DFT results

An O atom (bonded to 2 In and 1 Ga at 1.84 to 2.11 Å) in amorphous InGaZnO4 of low density (5.24 g/cm³) (defect-free, quenched sample 5) was studied in HSE06 on r2SCAN geometries (remark: such values missed their lab check; a learned potential made the glass), where its quadrupole coupling C_Q of ¹⁷O equals 5.09 MHz.
The reaction [C5H7O2]* + WF6 → F* + [C5H7O2]WF5 at a full inhibitor layer of acetylacetone (enol) (bound by Hacac + NH2* → C5H7O2* + NH3; 3.4 per nm²), less one molecule per cell, on amorphous Si3N4 with 4.3 NH2 and 4.3 NH per 100 Å² of surface (1.16 nm² supercell) was studied in rev-vdW-DF2//r2SCAN+rVV10 (remark: not checked against measurements; its edge-sharing tetrahedra may be unusually reactive; one patch of a glass that a learned potential made; the slab has a lower form), where its reaction energy (from the separated reactants to the adsorbed products) equals 0.05 eV and its reaction energy (from the separated reactants to the separated products) equals -0.15 eV.
An O atom (bonded to 2 In and 2 Zn; 3.31 Å from the defect) at interstitial H (charge -1; as H on metal; nearest metals In at 1.8 Å, Zn at 1.9 Å, In at 2.7 Å, Zn at 2.8 Å and Zn at 3.6 Å) in In-Ga-Zn oxide (amorphous, 5:1:3 metal atomic ratio) was studied in r2SCAN (remark: such values missed their lab check; a learned potential made the glass; usually not the lowest form at this charge), where its quadrupole coupling C_Q of ¹⁷O equals -1.74 MHz and its field-gradient asymmetry η equals 0.78.
Within transition-state theory on rev-vdW-DF2//r2SCAN+rVV10, the reaction O-[C4H12NSi]* + Hf(OtBu)4 → O-Hf(OtBu)3* + [C4H12NSi]OtBu (Hf(OtBu)4 = tetrakis(tert-butoxo)hafnium) at a full inhibitor layer of bis(dimethylamino)dimethylsilane (bound by SiMe2(NMe2)2 + H* → SiC4H12N* + C2H7N; 1.7 per nm²), less one molecule per cell, on a-HfO2 with a surface OH coverage of 6.7 per nm² (1.19 nm² supercell, gas pressure 10 Pa) (remark: not checked against measurements; crowded by its periodic images; from a constrained structure, not a true saddle; one patch of a glass that a learned potential made; with estimated vibrations) is found to have a log10 of the net rate per site in s⁻¹, ignoring competing reactions (150 °C) of -10.6, a log10 of the net rate per site in s⁻¹, ignoring competing reactions (250 °C) of -10.0 and a log10 of the net rate per site in s⁻¹, ignoring competing reactions (350 °C) of -9.6.
Within PBEsol on r2SCAN+rVV10 geometries, a free-standing Hf0.5Zr0.5O2 slab (parent phase: tetragonal P42/nmc, orientation: (101), cation layers: 5) (indexed with a = 3.6 Å, b = 3.6 Å, c = 5.2 Å, alternating Hf/Zr layers, coverage of 1 HF per 45 Å² surface cell on each side) (remark: not checked against measurements) is found to have a surface energy (mean of both faces, relative to the crystal and free HF at 0 K) of 0.43 J/m², an energy relative to the bulk monoclinic (P21/c) phase and free HF at 0 K of 227.1 meV per cation, an energy of the crystal that it was cut from relative to the bulk monoclinic (P21/c) phase of 106.6 meV per cation and an energy change from the bare film (per HF taken up, negative if favorable) of -2.220 eV.
the surface reaction SiH2Cl_ads → SiHCl_ads + H_ads on NiSi(111), Ni/Si termination was studied in RPBE//rev-vdW-DF2 (remark: not checked against measurements), where its reaction energy (each species adsorbed separately) equals -0.53 eV.
The reaction HfCl4 → HfCl3* + Cl* at a full inhibitor layer of trichloro(propyl)silane (bound by Si(nPr)Cl3 → SiC3H7Cl* + 2 Cl*; 1.3 per nm²) on Ru (0001), bare (1.57 nm² supercell) was studied in r2SCAN+rVV10 (remark: the inhibitors move aside, over an unknown barrier), where its reacting Hf-Cl distance at the transition state equals 2.70 Å, its reacting Hf-Ru distance at the transition state equals 3.34 Å and its reacting Cl-Ru distance at the transition state equals 2.85 Å.
InMg (space group #123) (no grain boundaries, completely diffuse surface scattering, orientation average) was studied in r2SCAN + spin-orbit coupling + a Boltzmann size-effect model (remark: not checked against measurements; its bulk resistivity comes from a calculation that missed its lab check), where its thin-film resistivity at 295 K (5 nm thick) equals 13.9 μΩ cm, its thin-film resistivity at 295 K (10 nm thick) equals 9.92 μΩ cm, its thin-film resistivity at 295 K (20 nm thick) equals 7.74 μΩ cm and its thin-film resistivity at 295 K (50 nm thick) equals 6.41 μΩ cm.